Computed values

DFT (r2SCAN) predicts that monoclinic LuSc<sub>3</sub>Mn<sub>4</sub>Si<sub>4</sub> [Pm] has a largest atom-resolved magnetic moment of 3.44 μB, a J<sub>s</sub> of 0.00 T, a magnitude of the spin polarisation P at the Fermi energy of 0.00 % and an E(lowest non-FM order) − E(FM) of -126 meV per magnetic atom. r²SCAN+rVV10 predicts that trigonal Gd<sub>2</sub>SnI<sub>2</sub> [P-3m1] has a largest atom-resolved magnetic moment of 7.10 μB, a J<sub>s</sub> of 0.00 T and an E(lowest non-FM order) − E(FM) of -16 meV per magnetic atom. DFT (r2SCAN) gives CaMo16O44 [R-3] (remark: the magnetic order is undecided) a largest atom-resolved magnetic moment of 0.14 μB, a J<sub>s</sub> of 0.03 T and a magnitude of the spin polarisation P at the Fermi energy of 97 %. DFT (r2SCAN) gives monoclinic Gd<sub>4</sub>Al<sub>4</sub>O<sub>11</sub> [Pm] a largest atom-resolved magnetic moment of 6.88 μB, a J<sub>s</sub> of 0.00 T and an E(lowest non-FM order) − E(FM) of -3 meV per magnetic atom. DFT (r2SCAN) predicts that monoclinic Cu<sub>16</sub>Fe<sub>8</sub>SnSi<sub>7</sub>Se<sub>32</sub> [C2] has a largest atom-resolved magnetic moment of 3.29 μB, a J<sub>s</sub> of 0.00 T and an E(lowest non-FM order) − E(FM) of -16 meV per magnetic atom. DFT (r2SCAN) gives Ra2CaOsO6 [Fm-3m] a largest atom-resolved magnetic moment of 0.86 μB, a J<sub>s</sub> of 0.00 T, a magnitude of the spin polarisation P at the Fermi energy of 0.00 % and an E(lowest non-FM order) − E(FM) of -8 meV per magnetic atom. DFT (r2SCAN) gives PrCo4B [P6/mmm] (remark: 4f moments left out; the magnetic order is undecided) a largest atom-resolved magnetic moment of 1.93 μB, a J<sub>s</sub> of 0.66 T and a magnitude of the spin polarisation P at the Fermi energy of 31 %. Experiment gives it a saturation moment per atom of 0.85 μB (CeCo4B type, 4.2 K). DFT (r2SCAN) predicts that TiVI6 [R3] has a largest atom-resolved magnetic moment of 2.51 μB, a J<sub>s</sub> of 0.12 T and an E(lowest non-FM order) − E(FM) of 3 meV per magnetic atom. r²SCAN+U gives Li5Ni3Ti2O10 [P-1] (remark: the magnetic order is undecided) a largest atom-resolved magnetic moment of 1.63 μB, a J<sub>s</sub> of 0.33 T and an E(lowest non-FM order) − E(FM) of 0.0 meV per magnetic atom. PBE0 gives rhombohedral Sr<sub>24</sub>Ca<sub>7</sub>NiO<sub>32</sub> [R3m] (remark: the magnetic order is undecided) a largest atom-resolved magnetic moment of 1.59 μB and a J<sub>s</sub> of 0.02 T. r²SCAN+rVV10 gives monoclinic FeIn<sub>31</sub>Sn<sub>16</sub>Se<sub>16</sub> [P2] a largest atom-resolved magnetic moment of 3.40 μB, a J<sub>s</sub> of 0.00 T, a magnitude of the spin polarisation P at the Fermi energy of 0.00 % and an E(lowest non-FM order) − E(FM) of -8 meV per magnetic atom. DFT (r2SCAN) predicts that Ni5Rh6 [P-1] has a largest atom-resolved magnetic moment of 0.99 μB, a J<sub>s</sub> of 0.70 T, a magnitude of the spin polarisation P at the Fermi energy of 13 % and an E(lowest non-FM order) − E(FM) of 19 meV per magnetic atom.